non-crystalline Si3N4 with surface concentrations [NH2] = 4.3 nm⁻² and [NH] = 4.3 nm⁻², etch step (*N)3SiF + HF(g) → (*N)2SiF2 + *NH (HF breaking the Si-N back bond, with a neighbouring group of the surface as the proton's relay), fourfold-coordinated Si, initially 1.60 Å from F and 1.73/1.76/1.78 Å from its N neighbors, 1.78 Å bond dissociates, 1.16 nm² simulation cell
functional: HSE06-D3(BJ)//r2SCAN+rVV10
remark: not checked against measurements; one patch of a glass that a learned potential made; one site of one small amorphous model; the surface is metastable, as it has a lower form
adsorption energy before reaction (negative if bound): -0.78 eV